Simulation summary

compound  space group  case  observed  theory  remark  result
GaAl2PAs2  Imm2  (010) surface, 12.0 Å film  -  PET-MAD-S 1.6+D3(BJ) (machine-learned potential)  -  surface energy 1.03 J/m2
monoclinic RuCoAl2 intermetallic  P2_1  (100) surface, slab thickness = 9.3 Å  -  DFT-PBE  doubtful: it includes the strain energy of another functional's geometry  surface energy 2.66 J/m2
monoclinic cadmium mercury chloride (Cd2HgCl6)  C2/m  -  -  PET-OMat-S+D3(BJ) (machine-learned potential)  -  lowest optical phonon at the zone centre (negative if imaginary) 30.14 cm⁻¹
orthorhombic ordered AlP0.2As0.8  Imm2  (100) surface, slab thickness = 8.0 Å  -  DFT (LDA)  -  electron affinity 4.49 eV
Ge4S2SeTe  -  sheet  -  DFT-PBEsol  doubtful  ionization potential 4.32 eV
WMoS2Te2  Cm  sheet, 1 layer  -  DFT-PBEsol  doubtful: it includes the strain energy of another functional's geometry  formation energy -0.44 eV/atom
trigonal ordered WS0.5Se1.5  P3m1  S-site Br, 1 in every 4 substituted  -  DFT-PBE  -  calculated widest gap near the Fermi level 0.636 eV; calculated gap between filled and empty levels 0.000 eV
brucite MgH2O2  P-3m1  -  -  HSE06@PBE  -  calculated smallest direct gap 6.307 eV
monoclinic Al4N3P  Pm  N-site Si (site 1 of 3), at a (001) biaxial strain of +1.5% (ordered structure's axes), site fraction 1/12  -  DFT-PBE  -  lattice constant a 5.407 Å; lattice constant b 3.349 Å; lattice constant c 5.914 Å; mean distance from the doped site to its 4 nearest neighbours 2.349 Å; change in volume per atom 3.181 %
hexagonal ordered Si0.5Ge0.5  P-6m2  Ge-site N, +0.8% biaxial strain in the (0001) plane, 1/18 doping  -  DFT-PBEsol  -  lattice constant a 3.938 Å; lattice constant c 6.390 Å; mean distance from the doped site to its 4 nearest neighbours 2.137 Å; change in volume per atom -0.539 %
tetragonal ordered Sc0.5In0.5N  P4/mmm  -  -  DFT-PBEsol  -  lattice constant a 3.214 Å; lattice constant c 4.597 Å
rhombohedral ordered ZnSe0.2Te0.8  R3m  Zn-site Hg (site 1 of 5), 1 in every 20 substituted  -  DFT-PBEsol  -  substitution energy 0.69 eV
monoclinic ZrHf3N4Cl4  Cm  -  -  PBE+D3(BJ)  -  formation energy -1.98 eV/atom
tetragonal YOF  P4/nmm  (100) surface, slab thickness = 3.8 Å  -  DFT (LDA)  doubtful: it includes the strain energy of another functional's geometry  surface energy 1.05 J/m2
Ru5Pt  Pmmn  (010) surface, 6.4 Å film  -  DFT-PBEsol  -  density of states within about 0.2 eV of the Fermi level 1.173 states/eV per atom
orthorhombic ordered Zr0.5Ti0.5Si  Pmc2_1  (010) surface, slab thickness = 5.1 Å  -  DFT-PBEsol  -  surface energy 2.50 J/m2
monoclinic indium oxide (In2O3)  C2/m  -  In2O3 (Ia-3): formation enthalpy -931.6 kJ/mol (298 K)  DFT-r2SCAN  -  formation energy -1.79 eV/atom
rhombohedral copper zinc selenide (CuZnSe2)  R3m  (11-20) surface, slab thickness = 7.8 Å  -  DFT-r2SCAN  -  work function 5.76 eV
monoclinic barium thorium telluride (BaThTe4)  C2/m  Te-site S (next to 1 Te), 1 in every 24 substituted  -  DFT-PBEsol  -  density of states within about 0.4 eV of the Fermi level 0.196 states/eV per atom
tetragonal PdAu intermetallic  P4/nmm  (110) surface, slab thickness = 6.1 Å  -  EAM (force field)  -  surface energy 1.29 J/m2
cubic Mg2AgZn intermetallic  Fm-3m  Ag-site Cd, 1 in every 8 substituted  -  PBE+D3  -  density of states within about 0.4 eV of the Fermi level 0.292 states/eV per atom
monoclinic ordered Sc0.8In0.2N  C2/m  (100) surface, slab thickness = 18.4 Å  -  MACE-MPA-0+D3(BJ) (machine-learned potential)  -  surface energy 3.43 J/m2
trigonal Al7BN8  P3m1  -  -  DFT-r2SCAN  -  density 3.303 g/cm³; mean distance to the nearest neighbour 1.790 Å; lattice constant a 6.098 Å; lattice constant c 4.866 Å; mean distance from Al to its 4 nearest neighbours 1.883 Å; mean distance from B to its 4 nearest neighbours 1.668 Å
trigonal Mo2NbCN2  P3m1  neutral interstitial H atom, calculated in a cell of 24 atoms  -  DFT-PBE  -  density of states within about 0.4 eV of the Fermi level 0.334 states/eV per atom